DFT results

Calculations on the reaction SiH2* → SiH* + H* (decomposition of an adsorbed fragment; the group's H moves to a surface Si atom that is two bonds from its site) bridging the two atoms of one dimer (Si and Si) on otherwise adsorbate-free Si(001)-(2×1) (in-plane supercell area 2.36 nm²) with RPBE//r2SCAN+rVV10 (remark: r2SCAN+rVV10 missed its lab check on barriers; the path was followed in a higher electronic state) yield an activation barrier of 1.05 eV and a reverse barrier of 0.85 eV.
With rev-vdW-DF2//r2SCAN+rVV10, we obtain for the etch step (*O)3SiF + HCl(g) → (*O)2SiClF + *OH (HCl breaking the Si-O back bond) on amorphous SiO2 with 1.4 free OH per nm² (at the Si that starts bonded to F at 1.58, O at 1.62, O at 1.64 and O at 1.66 Å, whose 1.66 Å bond breaks, 1.45 nm² cell) (remark: r2SCAN+rVV10 missed its lab check on barriers; one patch of a glass that a learned potential made; one site of one small amorphous model; the surface is metastable, as it has a lower form) an activation barrier (from the adsorbed state) of 0.85 eV, a transition-state energy (relative to the separated reactants) of 0.55 eV and a reverse barrier of 1.48 eV.
With ωB97M-V//r2SCAN+rVV10, we obtain for the reaction O-H* + Hf(MeCp)2Me(OMe) → O-Hf(MeCp)2(OMe)* + CH4 (Hf(MeCp)2Me(OMe) = methoxo(methyl)bis(methylcyclopentadienyl)hafnium) on β-Si3N4(0001) with 6.0 OH and 6.0 NH per nm² (1.50 nm² cell) (remark: r2SCAN+rVV10 missed its lab check on barriers; a lower path may exist; the slab has a lower form) an activation barrier (from the adsorbed state) of 1.06 eV and a transition-state energy (relative to the separated reactants) of -0.14 eV.